Calculated properties

MACE-MPA-0 (machine-learned potential) predicts that NiMgZn5 in P4/mmm has a formation energy of -0.03 eV atom⁻¹.
r2SCAN gives ScInN2 in Amm2 a formation energy of -1.02 eV atom⁻¹.
LDA predicts that MgCdHg2S4 in Cm (remark: doubtful: it includes the strain energy of another functional's geometry) has a formation energy of -0.74 eV atom⁻¹.
AM05 gives RhAsSe in Pca21 (remark: doubtful: it includes the strain energy of another functional's geometry) a formation energy of -0.56 eV atom⁻¹.
r2SCAN+rVV10 predicts that YCuAs in P63/mmc has a formation energy of -1.02 eV atom⁻¹.
PBEsol gives TiSiC2 in P3m1 a formation energy of -0.11 eV atom⁻¹.
PBEsol predicts that Al5N2As3 in I-4m2 has a formation energy of -0.58 eV atom⁻¹.
LDA gives Nb4AlC2As in P-6m2 (remark: doubtful: it includes the strain energy of another functional's geometry) a formation energy of -0.64 eV atom⁻¹.
r2SCAN gives Al7PAs5Sb in R3m a formation energy of -0.57 eV atom⁻¹.
PBEsol predicts that KNaCa2I2Br4 in Amm2 has a formation energy of -1.90 eV atom⁻¹.
WC predicts that Hf3Ru2Pt in P4/mmm (remark: doubtful: it includes the strain energy of another functional's geometry) has a formation energy of -0.80 eV atom⁻¹.
PBEsol gives Fr2NaGaF6 in Fm-3m a formation energy of -2.77 eV atom⁻¹.
r2SCAN+rVV10 gives RhNiSb in P4/nmm a formation energy of -0.30 eV atom⁻¹.
PBEsol gives Nb2Ga in P-62m a formation energy of -0.23 eV atom⁻¹.
PBEsol predicts that Mo6RhCu in Pm-3 has a formation energy of 0.05 eV atom⁻¹.
r2SCAN predicts that Ba4Tl3InBi4 in Cm has a formation energy of -0.75 eV atom⁻¹.
r2SCAN gives ScLuO3 in P-6m2 a formation energy of -3.63 eV atom⁻¹.
PET-OMat-S (machine-learned potential) predicts that TaWV2C4 in P3m1 has a formation energy of -0.21 eV atom⁻¹.
SevenNet-0 (machine-learned potential) predicts that Ga5P4Bi in R3m has a formation energy of -0.29 eV atom⁻¹.
PET-MAD-S 1.6 (machine-learned potential) predicts that LiRbKAs in F-43m has a formation energy of -0.19 eV atom⁻¹.
HSE06 gives PbSn5Te6 in C2/m a formation energy of -0.30 eV atom⁻¹.
HSE06 gives Be4CdTe5 in I-4m2 a formation energy of -0.48 eV atom⁻¹.
PBEsol gives NiAuIn4 in P4/mmm a formation energy of -0.20 eV atom⁻¹.
HSE06 predicts that RbLiTeI6 in P312 has a formation energy of -0.80 eV atom⁻¹.
r2SCAN+rVV10 gives Zr2SSeTe2 in R3m (remark: doubtful: it includes the strain energy of another functional's geometry) a formation energy of -1.24 eV atom⁻¹.
rev-vdW-DF2 predicts that BaCaGeS4 in P21/m has a formation energy of -1.55 eV atom⁻¹.
PBEsol predicts that CsHS3 in P21 has a formation energy of -0.52 eV atom⁻¹.
r2SCAN+D3(BJ)-ATM+SOC gives Ag2CdGeTe4 in I-42m a formation energy of -0.18 eV atom⁻¹.
SOGGA gives Ti4Ru in I4/m a formation energy of -0.31 eV atom⁻¹.
HSE06 predicts that SiSn in Cm has a formation energy of 0.43 eV atom⁻¹.
PET-OMAD-S (machine-learned potential) gives MgZn7S6Se2 in P3m1 a formation energy of -0.85 eV atom⁻¹.
r2SCAN+rVV10 gives Sr2Sb2O2S3 in C2/m a formation energy of -1.78 eV atom⁻¹.